First-principles data

monoclinic HfTa5C4 (No. 12), (20-1)-oriented surface, terminated by half a plane of Ta over 2 C by r2SCAN meta-GGA -> surface energy 3.48 J/m²
gamma-Bi2MoO6, (110)-oriented surface, terminated by O over BiO2 by r2SCAN meta-GGA -> surface energy 0.51 J/m²